First-principles data

Crystal, Space group, Case, Functional, Remark, Result
Nb5Ga, P2/m, "+1.5% uniaxial strain along [100], other dimensions held", HSE06, -, electronic density of states near the Fermi level (within about 0.2 eV) 0.729 states/eV per atom
V2CuPd5, I4/mmm, -, PBEsol, -, longitudinal sound velocity vl (polycrystalline) 5.347 km s⁻¹; transverse wave speed cT in a polycrystalline solid 2.663 km s⁻¹; Debye characteristic temperature from elastic data 371.4 K
AgReO4, I41/a, -, PBEsol, -, min. optical phonon freq. at Γ (imag. as negative) 63.77 1/cm
NaAlSnPbO6, R3, -, r²SCAN, doubtful, hole eff. mass (directional harmonic avg.) 3.112 m0
Ba2Sr2ZnAu, P-4m2, -, HSE06, -, heat of formation -0.20 eV per atom
ordered In0.4Ga0.6As0.8Sb0.2, R3m, -, SG4, -, heat of formation -0.13 eV per atom
CaSrSeTe, R3m, -, r²SCAN, -, calculated lowest direct band-gap energy E_dir 2.857 eV
SrPbCu2Sb2, P-3m1, -, HSE06, -, calculated bandgap 0.00 eV